DFT results

FeMoS₃O₁₂ (space group R3)
functional: r2SCAN
ρ: 3.20 g/cm^3
E_compound − E_competing phases: 17 meV/atom
energy of cohesion: 4.65 eV atom⁻¹

TcCrSbO₆ (space group P4₂nm)
functional: r2SCAN+U
ρ: 6.21 g/cm^3

Na₃(HSO₄)(SO₄)·2H₂O (space group P1)
functional: r2SCAN
ρ: 2.20 g/cm^3
energy of cohesion: 4.01 eV atom⁻¹

m-lithium zirconate
functional: PBE
ρ: 4.08 g/cm^3
E_compound − E_competing phases: 7 meV/atom
energy of cohesion: 5.86 eV atom⁻¹
expt.: density 4150 kg/m³, or 4.15 g/cm³ (298 K, theoretical density)

Ba₂Bi₃ intermetallic (space group Fmmm)
functional: PBE
ρ: 7.51 g/cm^3
E_compound − E_competing phases: 9 meV/atom
energy of cohesion: 3.05 eV atom⁻¹
density of states at the Fermi level: 0.52 per eV per atom

Ge₄P₃H₇ (space group R3)
functional: r2SCAN
ρ: 2.44 g/cm^3
energy of cohesion: 2.95 eV atom⁻¹

lithium barium bromide (LiBaBr₃) (space group Pnma)
functional: r2SCAN
ρ: 4.40 g/cm^3
E_compound − E_competing phases: 26 meV/atom
energy of cohesion: 3.72 eV atom⁻¹

FeBe intermetallic (space group P6₃/mmc)
functional: r2SCAN
ρ: 5.56 g/cm^3
E_compound − E_competing phases: 116 meV/atom
energy of cohesion: 4.29 eV atom⁻¹
density of states at the Fermi level: 0.31 per eV per atom

cesium lead oxide (Cs₂PbO₃) (space group Cmcm)
functional: r2SCAN
ρ: 6.37 g/cm^3
E_compound − E_competing phases: -71 meV/atom
energy of cohesion: 3.47 eV atom⁻¹

LiZrPtAl (space group F-43m)
functional: r2SCAN
ρ: 8.38 g/cm^3
energy of cohesion: 5.10 eV atom⁻¹

CaSiO₄H₂ (space group Fdd2)
functional: r2SCAN+rVV10
ρ: 2.90 g/cm^3
energy of cohesion: 5.36 eV atom⁻¹
expt.: CaSiO4H2 (suolunite, Fdd2): density 2.683 g/cm³

lanthanum nickel carbide (La₂Ni₅C₃) (space group P4/mbm)
functional: r2SCAN+rVV10
ρ: 7.40 g/cm^3
E_compound − E_competing phases: -42 meV/atom
energy of cohesion: 5.94 eV atom⁻¹
density of states at the Fermi level: 0.23 per eV per atom

ordered Cs₀.₅Rb₀.₅InF₃ (space group F4̄3m)
functional: r2SCAN
ρ: 4.60 g/cm^3
E_compound − E_competing phases: 51 meV/atom
energy of cohesion: 3.86 eV atom⁻¹

dicobalt arsenide (space group P6̄2m)
functional: PBE
ρ: 8.80 g/cm^3
E_compound − E_competing phases: 85 meV/atom
energy of cohesion: 4.44 eV atom⁻¹
density of states at the Fermi level: 1.33 per eV per atom
expt.: Co2As (phase not stated): density 8.28 g/cm³

ordered K₀.₅Na₀.₅NiF₃ (space group Cmcm)
functional: r2SCAN
ρ: 4.01 g/cm^3
E_compound − E_competing phases: 21 meV/atom
energy of cohesion: 4.24 eV atom⁻¹

YCu₄Al₈ intermetallic (space group I4/mmm)
functional: PBE
ρ: 4.65 g/cm^3
E_compound − E_competing phases: -5 meV/atom
energy of cohesion: 3.83 eV atom⁻¹
density of states at the Fermi level: 0.28 per eV per atom

sodium zinc phosphate (space group P2₁/c)
functional: r2SCAN
ρ: 3.64 g/cm^3
E_compound − E_competing phases: 42 meV/atom
energy of cohesion: 4.70 eV atom⁻¹

iron nickel silicide (Fe₄Ni₅Si₃) (space group Imm2)
functional: r2SCAN
ρ: 7.52 g/cm^3
E_compound − E_competing phases: 62 meV/atom
energy of cohesion: 4.97 eV atom⁻¹
density of states at the Fermi level: 0.52 per eV per atom

scheelite-type yttrium chromate(V)
functional: r2SCAN
ρ: 4.84 g/cm^3
E_compound − E_competing phases: 9 meV/atom
energy of cohesion: 5.99 eV atom⁻¹

rhodium germanide (space group Pnma), ISPIN = 1
functional: r2SCAN
ρ: 9.65 g/cm^3
energy of cohesion: 5.22 eV atom⁻¹
density of states at the Fermi level: 0.46 per eV per atom
expt.: RhGe (Pnma): density 9.7 g/cm³ (experimental, not X-ray)

ZnSb₆O₁₃ (space group R3)
functional: r2SCAN
ρ: 5.89 g/cm^3
E_compound − E_competing phases: 65 meV/atom
energy of cohesion: 4.14 eV atom⁻¹

Ba2GdBiO6 (space group R-3)
functional: r2SCAN
ρ: 7.56 g/cm^3
E_compound − E_competing phases: -87 meV/atom
energy of cohesion: 5.37 eV atom⁻¹

sodium manganese oxide (NaMn₄O₈) (space group C2/m)
functional: r2SCAN+U+rVV10
ρ: 3.86 g/cm^3

Zr₃Ta₅V₁₆ intermetallic (space group P4̄3m)
functional: r2SCAN
ρ: 8.91 g/cm^3
E_compound − E_competing phases: 63 meV/atom
energy of cohesion: 5.51 eV atom⁻¹
density of states at the Fermi level: 1.65 per eV per atom

Li3AsSe4 (space group P-43m)
functional: r2SCAN
ρ: 3.57 g/cm^3
E_compound − E_competing phases: 71 meV/atom
energy of cohesion: 3.00 eV atom⁻¹

Zr₂Ti₂Cu₃ intermetallic (space group P6/mmm)
functional: PBEsol
ρ: 7.21 g/cm^3
density of states at the Fermi level: 1.15 per eV per atom

TaPt2 (space group I4/mmm)
functional: r2SCAN
ρ: 19.57 g/cm^3
energy of cohesion: 7.25 eV atom⁻¹
density of states at the Fermi level: 0.379 per eV per atom

Zr5Sn3Si (space group P63/mcm)
functional: r2SCAN
ρ: 7.28 g/cm^3
E_compound − E_competing phases: -49 meV/atom
energy of cohesion: 5.54 eV atom⁻¹
density of states at the Fermi level: 0.52 per eV per atom

Cs2LiAcCl6 (space group Fm-3m)
functional: r2SCAN+rVV10
ρ: 3.79 g/cm^3
E_compound − E_competing phases: 44 meV/atom
energy of cohesion: 4.01 eV atom⁻¹

Ir₃SbS₄ (space group C2)
functional: r2SCAN+rVV10
ρ: 10.16 g/cm^3
energy of cohesion: 5.19 eV atom⁻¹

AsCl₉ (space group P1̄)
functional: r2SCAN+D4
ρ: 2.22 g/cm^3
E_compound − E_competing phases: 27 meV/atom

Pt₂NpGeSi (space group P4/nmm)
functional: r2SCAN
ρ: 13.29 g/cm^3
E_compound − E_competing phases: 27 meV/atom
energy of cohesion: 5.77 eV atom⁻¹
density of states at the Fermi level: 0.50 per eV per atom